tetragonal NaMnSb (P4/nmm), transition: Néel by r2SCAN+rVV10 fit to orders, Monte Carlo → T_N from exchange constants fitted to spin-configuration energies 397 K; vs observed: Néel temperature 380 K (PbFCl type)